Simulation summary

| crystal | case | functional | remark | O K-edge absorption cross section at the 1st of 3 peaks [Mb] | σ<sub>peak</sub> (O K-edge, 2nd of 3 peaks) [Mb] | σ<sub>abs</sub> at the 3rd of 3 O K-edge peaks [Mb] |
|---|---|---|---|---|---|---|
| InGaZnO<sub>4</sub> in a low-density amorphous state at 5.53 g/cm³ | O atom (neighbours Ga at 1.84 Å (which has 4 O), Zn at 1.98 Å (4 O), In at 2.17 Å (5 O), Ga at 2.27 Å (5 O)), defect-free, melt-quenched sample 1, broadened by 1 eV, energy scale aligned to the experimental peak of ZnO | LAK with a full core hole on r2SCAN geometries | not checked against measurements; a learned potential made the glass | 1.13 | 0.57 | 0.63 |